First-principles data

gas-phase conversion of TaBr2F3 to TaBrF4 via protonolysis by HF with release of HBr by ωB97X-D3(BJ) → Ta-Br distance (reacting bond in the first reactant) 2.42 Å, Ta-Br Mayer bond order (reacting bond in the first reactant) 1.19, Hirshfeld charge on the Ta in the first reactant 0.77 e, H-F distance (reacting bond in the second reactant) 0.93 Å, H-F Mayer bond order (reacting bond in the second reactant) 0.97